Computed values

- corundum (alumina), complex of substitutional N on the O site and substitutional C on the O site, charge +2, spin 1/2, about C1 symmetry, nucleus: Al with 5 O at 1.84 to 1.99 Å and 1 C at 2.15 Å, 2.15 Å from the atom with the most spin: DD-PBE0 on HSE06 geometries quadrupole coupling eQVzz/h of ²⁷Al 4.97 MHz, net spin on the atom (in its Voronoi cell) 0.032 electrons
- 2H-aluminum nitride, substitutional As on the N site, charge +1, spin 1/2, about C3v symmetry, nucleus: Al with 3 N at 1.85 to 1.86 Å and 1 As at 2.47 Å, 2.47 Å from the atom with the most spin: DD-PBE0 on HSE06 geometries quadrupole coupling eQVzz/h of ²⁷Al 18.8 MHz, net spin on the atom (in its Voronoi cell) 0.078 electrons